Computed values

NiV2O6 (P-1)
functional: r2SCAN+U
shear modulus: 61 GPa
Young's modulus: 154 GPa

TlYTe4 (P4/nbm)
functional: r2SCAN
remark: no self-trapped carrier was found
hole self-trapping energy: 0.00 eV